DFT results

formula	symmetry	case	method	result
InTe-II	-	uniaxially strained by -2% along [110]	r²SCAN	density of states within about 0.2 eV of the Fermi level 0.472 states/eV per atom; mean Fermi velocity 9.519 10⁵ m/s; energy relative to the unstrained cell 1.921 meV/atom; uniaxial stress, positive in tension -1.000 GPa
Cu6V2S4TeSe3	Cm	-	r²SCAN	hole mass (harmonic mean over directions) 0.575 m_e